Calculated properties

1. Sc₅SiS₄ (space group I4/m, #87): LDA formation energy -2.0 eV/atom
2. lead tin telluride PbSn₂Te₃ (space group Immm, #71): HSEsol+SOC (remark: doubtful: the gap is so narrow that the bands may be crossed or inverted) calculated Eg^dir 0.047 eV